Computed values

According to GGA-PBEsol, Ti₄SnC₂P (No. 187) (remark: without LO-TO splitting) has a top zone-centre optical mode of 612 cm^-1.

According to PET-OMat-S+D3(BJ) (machine-learned potential), Ba2Ag2S2Se (C2/m) (remark: without LO-TO splitting) has a top zone-centre optical mode of 237 cm^-1.

According to GGA-PBEsol, Tl₂ZrSe₃ (No. 11) (remark: without LO-TO splitting) has a top zone-centre optical mode of 223 cm^-1.

According to PET-MAD-S 1.6 (machine-learned potential), Ba₃Ge₄ (No. 71) (remark: without LO-TO splitting) has a top zone-centre optical mode of 230 cm^-1.

According to GGA-PBEsol, CoPtSi (F-43m) (remark: without LO-TO splitting) has a top zone-centre optical mode of 391 cm^-1.

According to PET-OMat-S (machine-learned potential), Rb₂PBr₅ (No. 107) (remark: without LO-TO splitting) has a top zone-centre optical mode of 365 cm^-1.

At the GGA-PBEsol level, Ir2Sn3 (C2/c) (remark: without LO-TO splitting) shows a top zone-centre optical mode of 221 cm^-1.

At the SevenNet-l3i5 (machine-learned potential) level, Sc₃PdO (No. 63) (remark: without LO-TO splitting) shows a top zone-centre optical mode of 332 cm^-1.